With r²SCAN, we obtain for a three-N-backbonded Ga dangling bond plus NH2 near the interface between Si3N4 and the polar faces of GaN (0.6 Å into the GaN from interface 1, the Ga face, (0001), of GaN against Si3N4) (remark: one site in one model; the passivant also bonds to other atoms; its depth differs with its charge; this method missed its lab check) a bond length N-H (q = 0) of 1.020 angstrom, a harmonic ν(N-H) at charge state 0 of 3408 1/cm, an anharmonically corrected N-H stretching frequency, q = 0 of 3236 1/cm, a harmonic N-D stretch wavenumber at charge state 0 of 2490 1/cm and an anharmonic ν(N-D), q = 0 of 2398 1/cm.